DFT results

crystal  space group  case  theory  remark  result
BeMgS2  Pna21, no. 33  -  r2SCAN+rVV10  -  calculated band gap 4.6 eV
Ni2La2Se5  P21/m, no. 11  -  r2SCAN+rVV10  -  maximum local magnetic moment 1.15 Bohr magnetons; saturation magnetization 0.00 T; absolute spin polarisation at the Fermi level 0.00 %
CdHg2SeS2  Cmc21, no. 36  (010) surface plane  r2SCAN+rVV10  perhaps lowered by a distortion  γ_surf 0.3 J/m²
Au2PtO5  P21/c, no. 14  -  DFT-r2SCAN  -  density 10.70 g/cm³; energy relative to the most stable decomposition products 36 meV atom⁻¹; atomisation energy per atom 3.63 eV atom⁻¹